Q: What does RPBE//rev-vdW-DF2 give for the reaction Pt(CH3)3(Cp)* → Pt(cyclo[CCHCHCHCH])(CH3)3* + H* on Si-terminated PtSi(011) (axes b < a < c) precovered with 3.8 CH3 per nm² (1.58 nm² cell) (remark: the reactant is unbound in this method, so this means little)?
A: The activation barrier relative to the adsorbed reactant is 1.25 eV.

Q: What does rev-vdW-DF2 give for the reaction cyclo[CCHCHCHCHCH]* → CHCHCHCHCCH* on Cu(111) (remark: this method missed its lab check)?
A: The activation barrier relative to the adsorbed reactant is 2.49 eV.